Simulation summary

We ran r²SCAN on a Zn atom (bonded to 4 O; 3.22 Å from the defect) at an O vacancy (charge 0; the missing O was bonded to 4 Zn; nearest metals Zn at 1.5 Å, Zn at 1.6 Å, Zn at 1.7 Å, Zn at 2.9 Å and Zn at 3.2 Å) in amorphous In-Ga-Zn-O (In:Ga:Zn = 5:1:6) (remark: not checked against measurements; a learned potential made the glass; with the core hole its sign may differ) and found that its initial-state Zn 1s binding-energy shift (relative to its element's mean in the defect-free film) is 0.16 eV and its initial-state Zn 1s binding-energy shift (relative to the same atom without the defect) is 0.33 eV.

When an O atom (bonded to 1 In and 3 Ga; 3.78 Å from the defect) at interstitial H (charge +1; as a hydroxyl; nearest metals Ga at 2.4 Å, Ga at 2.5 Å, Ga at 2.7 Å, Ga at 2.7 Å and In at 3.5 Å) in amorphous In-Ga oxide (In:Ga = 1:5) is calculated with r²SCAN (remark: not checked against measurements; a learned potential made the glass; includes a lasting rearrangement of the glass; without the cell's charged background, about 0.2 eV higher per unit of positive charge; with the core hole its sign may differ), the initial-state O 1s binding-energy shift (relative to its element's mean in the defect-free film) is 0.46 eV and the initial-state O 1s binding-energy shift (relative to the same atom without the defect) is 0.05 eV.

We ran ωB97M-V/SMD//B3LYP-D4 on the CH3C(O)OOH + SiF(OH)(GeH3)2 reaction yielding CH3COOH + SiF(OH)(GeH3)(OGeH3) in water (undissociated molecules at 1 mol/L in pure water, no explicit solvent) (remark: checked against only a few measurements) and found that its Gibbs energy of reaction at 25 °C is -478.2 kJ/mol and its electronic energy of reaction is -483.0 kJ/mol.

We ran rev-vdW-DF2 on the band of the symmetric C-H stretch of CH3 bonded to N (mixed with the C-H stretch of CH3 bonded to N; 6 modes per cell) at the reacting site after the step Hf-O-H* + Hf(NMe2)4 → Hf-O-Hf(NMe2)3* + HNMe2 (earlier: HfCl4 binds at O-H and loses Cl as HCl, then H2O replaces the grafted group's Cl with OH, releasing HCl (three times)) on Q³ α-cristobalite SiO2(101) surface (4.9 SiOH nm⁻²) (1.6 nm² cell) (remark: the product may have lower forms) and found that its mean length of the stretching bonds is 1.110 Å.